aqueous [Bi(HO2)2(H2O)4]⁺ (roughly octahedral, singlet, ligand bound by 2 O, protonated at O ×2; ligand, in any protonation state: peroxide) was studied in ωB97M-V/SMD//B3LYP-D4 with no outer waters, where its lowest Wiberg bond order from Bi to the ligand's O equals 0.57, its highest Wiberg bond order from Bi to the ligand's O equals 0.58, its WBI_min(Bi–OH2) equals 0.15 and its largest Bi–water Wiberg bond order equals 0.27.
One impact of a neutral 8 eV He atom on adsorbate-free W(100) (normal incidence, impact parameters 0.93 Å to top-layer W and 1.44 Å to W at depth 1.5 Å, slab at 0 K, depth measured from the topmost host atom, positive inward) was studied in r2SCAN molecular dynamics (remark: one trajectory, not a mean), where its kinetic energy carried by the projectile 19.6 fs into the trajectory equals 5.65 eV, its kinetic energy carried by the projectile 23.6 fs into the trajectory equals 4.89 eV, its kinetic energy carried by the projectile 32 fs into the trajectory equals 6.63 eV, its kinetic energy carried by the projectile 39.1 fs into the trajectory equals 7.28 eV, its kinetic energy carried by the projectile 42.5 fs into the trajectory equals 7.44 eV and its kinetic energy carried by the projectile 49.4 fs into the trajectory equals 7.58 eV.
gaseous RuI2(CO) (name: carbonyldiiodoruthenium) was studied in binary-encounter-Bethe (BEB) theory on Hartree-Fock orbitals with an ωB97M-V threshold (remark: not checked against measurements; Hartree-Fock's electronic state may differ from DFT's), where its total electron ionization cross section at 70 eV equals 16.7 Å², its total electron ionization cross section at 100 eV equals 15.8 Å², its total electron ionization cross section at 200 eV equals 12.2 Å², its total electron ionization cross section at 500 eV equals 7.07 Å² and its total electron ionization cross section at 1000 eV equals 4.27 Å².
Within LAK, La3Nb2N6 (I4/mmm) (r2SCAN structure) is found to have a ballistic conductance per unit area across the (001) plane of 0.0316 ×10¹⁵ S/m², a ballistic conductance per unit area across the (100) plane of 0.245 ×10¹⁵ S/m², a ballistic conductance per unit area across the (110) plane of 0.262 ×10¹⁵ S/m², a ballistic conductance per unit area across the (101) plane of 0.240 ×10¹⁵ S/m² and a ballistic conductance per unit area across the (111) plane of 0.259 ×10¹⁵ S/m².
Within HISS + one-dimensional multiphonon theory with HSE06 coupling, substitutional sodium on the hafnium site in monoclinic HfO₂ (M_tot = 1 μ_B at q = 0, M_tot = 0 μ_B at q = -1, metastable state at q = -1) (remark: one vibration describes it poorly; the host also self-traps holes; from an extrapolated curve; near or past the s-wave limit, so it only shows fast capture; such values missed their lab check badly, and real capture can be far faster) is found to have a direct non-radiative multiphonon capture cross-section for holes at 300 K, defect initially in charge state -1 of 1.3e-12 cm².
Within HSE06 hybrid DFT, near-interfacial O_i defect in an a-Al₂O₃/a-InGaZnO₄ stack (0.8 Å into the amorphous InGaZnO4 from interface 1, bonded to 1 O at charge +2, bonded to 1 Al + 1 Ga + 1 Zn at charge -2) (remark: one site in one model; this method missed its lab check) is found to have an isotropic 17O hyperfine splitting constant of the atom bearing the most spin density, in the +1 charge state of -54.4 MHz.
Within optB86b-vdW, 2L WSe₂ (parallel, AbA/AbA) (compressed along the stacking direction at 1 GPa, stacking written bottom first, anions in caps) (remark: not checked against measurements; sensitive to the choice of valence shells) is found to have a generalised stacking-fault enthalpy measured from the AbA BcB registry of 105.88 meV per unit cell and an interlayer distance between facing atomic planes of 3.656 Å.
4-atom Mo cluster on CH₃-covered Si(111) with full coverage of one CH₃ on each top-layer Si atom (minimum-energy piled-up or vertical arrangement) was studied in r2SCAN+rVV10, where its min. d(Mo–Mo), intracluster equals 2.06 Å, its minimum distance to surface H atoms equals 2.10 Å, its net Bader charge of the cluster equals 0.19 e, its total Hirshfeld spin moment of the cluster equals 0.0 μB and its cluster–substrate binding energy excluding the relaxation of the detached cluster (positive = bound) equals 1.06 eV.